HSE06 gives tetragonal PbHgSe2 (P-4m2) a computed band gap of 1.16 eV.

DD-r2SCANH predicts that monoclinic hafnium germanate (Cm) has a computed band gap of 5.83 eV.

PBEsol predicts that GdLiS2 (R-3m) has a computed band gap of 1.35 eV.

PBEsol+DMFT gives tetragonal MoGd2O2 (I4/mmm) (-1% uniaxial deformation along [001]) (remark: 4f levels left out) a computed band gap of 0.00 eV.

HSEsol predicts that hexagonal ZnLaMg2Sb3 (P63/mmc) has a computed band gap of 0.72 eV.

TM predicts that Ni2Cu7Sn3 (P3m1) has a computed band gap of 0.00 eV.

HSE06 predicts that orthorhombic SnCoCuAg (Pmmm) has a computed band gap of 0.00 eV.

HSE06 predicts that graphite (C) (P63/mmc) (+0.75% uniaxial strain along [1-100]) has a computed band gap of 0.00 eV. Experimentally, unstrained C (graphite, P63/mmc) has a band gap of 0.0 eV (0 K).

TPSSh predicts that trigonal Zn2Cd6Se5Te3 (P3m1) has a computed band gap of 0.82 eV.

r2SCAN gives ZrB (Pnma) a computed band gap of 0.00 eV. In experiments on ZrB (cubic, Fm-3m), the band gap is 0 eV (a metal, no gap).

AM05 predicts that CoMgIn3 (Pm-3m) has a computed band gap of 0.00 eV.

rVV10 predicts that triclinic C10H6Br2AgI4N2 (P-1) (under 2 GPa pressure) has a computed band gap of 0.00 eV.

HSE06 gives rock-salt TaC (Fm-3m) (+1.6% uniaxial strain along [110]) a computed band gap of 0.00 eV.

r2SCAN gives Na2LiCu3C6 (R32) (on the lattice of Na2LiAu3C6) a computed band gap of 1.90 eV.

HSE06+D3(BJ) predicts that HfSnS4 (P-3m1) has a computed band gap of 1.96 eV.

LDA gives orthorhombic CuLi7 (Cmmm) (under +4.5% shear between [010] and [100]) a computed band gap of 0.00 eV.